Task: estimate the r²SCAN result for an O atom (bonded to 3 In and 1 Zn; 2.83 Å from the defect) at an O vacancy holding one H (charge +1; as H on metal; the missing O was bonded to 2 In and 2 Zn; nearest metals Zn at 1.9 Å, In at 2.0 Å, In at 2.4 Å, Zn at 2.5 Å and Zn at 3.8 Å) in a-InGaZnO4 (remark: such values missed their lab check; a learned potential made the glass; the sign means little, as η is near 1).
Answer: quadrupole coupling C_Q of ¹⁷O 2.94 MHz and field-gradient asymmetry η 0.93

Q: What does r2SCAN+rVV10 give for a surface Mo atom (bonded to H and 10 Mo, and to C and Hf of the adsorbate; 0.1 Å above the adsorbate-free surface's top heavy atom; one of 2 alike) beside reacted HfCp2Me2 (split into C11H13Hf (on Mo) and CH3 (on Mo)) on bare Mo(110) (coverage 0.89 per nm²) (remark: other products may be lower)?
A: The bond length Mo-H is 2.01 Å, the shortest bond length Mo-Mo is 2.71 Å, the longest bond length Mo-Mo is 3.18 Å, the bond length Mo-C (to the adsorbate) is 2.50 Å and the bond length Mo-Hf (to the adsorbate) is 3.15 Å.

Q: What does DD-PBE0 on HSE06 geometries give for H in an interstitial position adjacent to a Zr substitutional on Si (H(i)–Zr(Si)) in alpha-quartz silica (P3221) (charge 0, spin 1/2, about C1 symmetry, nucleus: Si with 4 O at 1.61 to 1.62 Å, 4.93 Å from the atom with the most spin) (remark: this charge is never the stable one)?
A: The net spin on the atom (in its Voronoi cell) is 0.003 electrons.

Q: What does r2SCAN ΔSCF give for La on Hf's site next to a vacancy of O in monoclinic HfO2 (P21/c) (charge +1, on the O site with 3 Hf at 2.04 to 2.14 Å, atom: O with 4 Hf at 2.10 to 2.42 Å, 2.1 Å from the defect) (remark: such values missed their lab check)?
A: The core-level O 1s binding-energy shift (relative to the same site in the perfect crystal) is 0.75 eV, the core-level O 1s binding-energy shift (relative to the mean over O's sites in the perfect crystal) is 0.99 eV, the initial-state part of the O 1s shift (relative to the same site in the perfect crystal) is 0.84 eV and the final-state (screening) part of the O 1s shift (relative to the same site in the perfect crystal) is -0.09 eV.

Q: What does B2GP-PLYP-D3(BJ)//ωB97X-D3(BJ) give for the gas-phase dissociative electron attachment e⁻ + IrMe3 → IrMe2 + CH3⁻ (remark: not checked against measurements)?
A: The thermochemical threshold energy at 0 K is 2.76 eV.

Task: estimate the r2SCAN+rVV10 result for a 2-atom Ir cluster on Ru(0001), with a full layer of H in fcc hollows (lowest form found, including any reaction with the surface) (remark: this method missed its lab check; it reacts with the surface, and a lower structure may well be missing).
Answer: binding energy per atom against isolated adatoms (positive if bound) 0.52 eV, energy per atom relative to the bulk metal 1.51 eV and binding energy per atom against free atoms (positive if bound) 6.07 eV

Q: What does HSE06 + Boltzmann transport with a constant mean free path give for cubic Ti4P3 (I-43d) (r2SCAN-optimized geometry) (remark: the same calculation in r2SCAN missed its lab check)?
A: The ordinary weak-field Hall coefficient at 295 K (negative if electron-like) is -3.17 ×10⁻¹⁰ m³/C.

Task: estimate the r²SCAN result for one I atom captured by the Al monovacancy in cubic scandium trialuminide (Al3Sc) (Pm-3m) (I coordinated by 4 Sc and 8 Al).
Answer: shortest I-Sc distance 2.91 Å, shortest I-Al distance 3.06 Å and distance of I from the nearest ideal Al site (a vacated one) 0.00 Å